Calculated properties

LuYAl2O6 (space group Imm2), on the lattice of LaYAl2O6
functional: DFT-PBEsol
lowest optical phonon at the zone centre (negative if imaginary): 45.61 cm⁻¹
mean electronic relative permittivity: 4.253
long-wavelength refractive index (mean over directions): 2.062